Simulation summary

compound & symmetry & method & remark & incompressibility [GPa] \\
\hline
LaAg4Si2 & I4/mmm & PBEsol & - & 96 \\
Ca$_4$AuCu & I422 & PBEsol & - & 35 \\
Ti$_3$Nb$_3$Ir$_2$ & R32 & PBEsol & - & 213 \\
Co$_2$PdPtNi$_8$ & C2/m & PBEsol & doubtful: it relaxed to a cell whose proportions differ from the given one's by over 8% & 230 \\
NaCd2InSe2S2 & Fmm2 & PBEsol & - & 43 \\
HfZr2SiO8 & P-42m & PBEsol & - & 241 \\
Ga$_3$InAsSb$_2$P & Pm & PBEsol & - & 58 \\
CaGeC & P4/nmm & MACE-MPA-0 (machine-learned potential) & - & 44 \\
Co3NiCu8 & P-3m1 & PET-OMat-S (machine-learned potential) & - & 158 \\
Ti$_6$CN$_5$ & P-6m2 & PET-OMat-S (machine-learned potential) & - & 249 \\
Nb2MoZn & P4/mmm & PET-OMat-S (machine-learned potential) & - & 163 \\
ordered Rb$_{0.8}$K$_{0.2}$H & R-3m & PET-OMAD-S (machine-learned potential) & - & 14 \\
Ni$_5$In & Cmmm & PBEsol & - & 192 \\
AgCd$_2$GaSe$_4$ & I-42m & PET-OMAD-S (machine-learned potential) & - & 53 \\
ordered Ta$_{0.5}$Nb$_{0.5}$Bi & Pmm2 & PBEsol & - & 125 \\
NiPbO$_3$ & R-3 & PBEsol & - & 32 \\
CaZnAg$_4$ & F-43m & PBEsol & - & 79 \\
Mg$_2$AsSbO$_6$ & R-3 & PBEsol & - & 138 \\
LaTi$_2$Si$_2$C & P4/mmm & PBEsol & - & 138 \\
Sn$_3$ZnO$_4$ & Amm2 & rVV10 & - & 34 \\
TiSi$_3$C$_4$ & P3m1 & PET-MAD-S 1.6 (machine-learned potential) & - & 196 \\
Cu2In4SbPS4 & C222 & PBEsol & - & 65 \\
YInCO & R-3m & PBEsol & - & 137 \\
Rb$_2$Cs$_2$Zn$_4$AsP$_3$ & Cm & PET-MAD-S 1.6 (machine-learned potential) & - & 37 \\
Ba2Sn3O8 & C2/m & SevenNet-l3i5 (machine-learned potential) & - & 95 \\
Ga3BNSb3 & Amm2 & PBEsol & - & 73 \\
Sr2Zn2Al & Immm & PET-MAD-S 1.6 (machine-learned potential) & - & 37 \\
NbSi4C5 & I-4 & PET-OMAD-S (machine-learned potential) & - & 200 \\
YPSe$_4$ & P-1 & rVV10 & - & 23 \\
KBC & P6$_3$/mmc & PBEsol & - & 126 \\
CsLaTe$_2$ & R3m & MACE-MPA-0+D3(BJ) (machine-learned potential) & - & 27 \\
CsRbH$_2$I$_4$ & I422 & LDA & - & 13 \\